Computed values

Within r²SCAN+rVV10, the reaction Zr-O + H2O → Zr-OH + H-O of one molecule with one Zr-O bond in a-ZrO$_{2}$ (at one 2.05 Å bond picked as typical, with the attacked Zr bonded to 6 O, and the leaving O to 3 Zr at angles of 99° and 125° to the bond, before the molecule comes) (remark: a learned potential made the glass) is found to have a Bader charge of the attacked Zr of 2.68 e and a Bader charge of the leaving O of -1.32 e.